Calculated properties

amorphous InGaZnO4, O atom (bonded to 1 In and 2 Ga; 2.68 Å from the defect) at an O vacancy (charge +2; the missing O was bonded to 1 In, 1 Ga and 1 Zn; nearest metals Ga at 2.3 Å, In at 2.5 Å, Zn at 2.7 Å, Ga at 2.7 Å and Ga at 3.2 Å) by DFT-r2SCAN (remark: not checked against measurements; a learned potential made the glass; without the cell's charged background, about 0.2 eV higher per unit of positive charge; with the core hole its sign may differ) => initial-state oxygen 1s core-electron binding energy minus its mean value in the film without defects 0.34 eV, ΔE_B(O 1s, initial state) with respect to the same site in the defect-free cell 0.48 eV